HSE06 predicts that a neutral missing Ge atom (v_Ge) (site 3 of 4) in monoclinic Ge₅Ni₄Pt₄Si₃ (space group Cm) (32-atom simulation cell, with respect to the elemental phases) (remark: doubtful: it includes the strain energy of another functional's geometry) has a formation energy of 1.29 eV.
PBEsol gives neutral Pd on the Sn site (Pd_Sn) in tetragonal AgPd₂Sn (space group P4/mmm) (32-atom simulation cell, with respect to the elemental phases) a formation energy of 0.52 eV.
r2SCAN predicts that neutral Cd on the Zn site (Cd_Zn) (next to 4 S) in trigonal Cd₄S₅TeZn₂ (space group P3m1) (36-atom simulation cell, with respect to the elemental phases) has a formation energy of -0.03 eV.
r2SCAN+rVV10 gives neutral As on the Mn site (As_Mn) in tetragonal AsMnRu₂ (space group P4/mmm) (32-atom simulation cell, with respect to the elemental phases) a formation energy of 0.94 eV.